Computed values

compound & space group & system & method & remark & cell volume per atom [Å³ per atom] \\
\hline
CsRbCd2P2 & P4mm, No. 99 & under biaxial strain of +1.6% in the (001) plane & PBEsol & - & 28 \\
MgLaAg2Zn2 & P-3m1, No. 164 & - & PBEsol & - & 20 \\
CuIn & P63/mmc, No. 194 & +3% strain applied along the [1-100] axis & r2SCAN+D3(BJ) & - & 18 \\
MgCd3S2Se2 & R3m, No. 160 & under biaxial strain of +1% in the (0001) plane & r2SCAN+SOC & - & 21 \\
Ga3Al2N4Sb & R3m & - & HISS & - & 14 \\
CuRhPt4Al6 & I4/mmm, No. 139 & - & rev-vdW-DF2 & - & 14 \\
TlInH2S2 & P-1, No. 2 & - & MACE-MPA-0+D3(BJ) (machine-learned potential) & doubtful: it relaxed to a cell whose proportions differ from the given one's by over 8% & 25 \\
ordered In0.375Ga0.625Sb & I-4m2, No. 119 & - & MS2 & - & 31 \\